Computed values

rev-vdW-DF2//r2SCAN+rVV10 run on silanol-terminated SiO2(101) in the α-cristobalite structure, α_OH = 4.9 OH/nm² (single silanols only), reaction O-ZnCl* + H → O-Zn* + HCl (ligand's removal by a hydrogen atom; following O-H* + ZnCl2 → O-ZnCl* + HCl; the grafted Zn is bonded to one O and one OH of the surface), 1.63 nm² cell (remark: not checked against measurements) finished: activation barrier relative to the adsorbed state = 0.16 eV, ΔE‡ measured from the infinitely separated reactants = 0.12 eV, barrier for the back reaction of the adsorbed products = 0.61 eV, E_a,overall incl. desorption (largest energy increase from any state to a later one) = 0.54 eV
r2SCAN+rVV10 run on Ge(110):H (1 H per top Ge), etch step (*Ge)(*GeH)2Ge• + XeF2(g) → (*Ge)(*GeH)2GeF + XeF(g) (the dangling bond taking F from XeF2), 1.36 nm² cell (remark: this method missed its lab check on barriers; no saddle was found; semilocal DFT tends to lower or remove radicals' barriers; the barrier from the intact adsorbed state is unknown) finished: E_a from the start of the path = 0.00 eV
HSE06-D3(BJ)//r2SCAN+rVV10 run on β-Si3N4(0001) with NH2 at 6.0 × 10¹⁴ cm⁻² and NH at 6.0 × 10¹⁴ cm⁻², reaction Al-N-H* + SiH2I2 → Al-N-SiH2I* + HI (next cycle's ligand exchange; following N-H* + AlMe3 → N-AlMe2* + CH4 and then N-AlMe2* + NH3 → N-AlMe(NH2)* + CH4 and then N-AlMe(NH2)* + NH3 → N-Al(NH2)2* + CH4; the grafted Al is bonded to one N and two NH2 of the surface), 1.50 nm² cell (remark: r2SCAN+rVV10 missed its lab check on barriers; a barrierless path may exist; a higher saddle may lie on the way; the saddle covers only a later part of the step) finished: energy barrier relative to the adsorbed reactants = 0.68 eV, energy of the activated complex with the isolated reactants taken as zero = -1.22 eV, overall ΔE‡ including the desorption step (greatest rise from any state to any that follows it) = 1.61 eV
HSE06-D3(BJ)//r2SCAN+rVV10 run on Cl-terminated Si(100)-(2×1) (one Cl per dimer atom), etch step (*Si)2(*SiCl)SiCl + CF3(g) → (*Si)2SiCl(CF3) + *SiCl• (CF3• breaking the Si-Si dimer bond), 1.18 nm² cell (remark: this method missed its lab check on barriers; a lower path may exist; semilocal DFT tends to lower or remove radicals' barriers) finished: activation barrier relative to the adsorbed reactants = 0.94 eV, transition-state energy minus the sum of the isolated reactant energies = 0.80 eV, E_a (reverse) = 0.97 eV, overall energy barrier (largest rise from any state to a later one) = 0.94 eV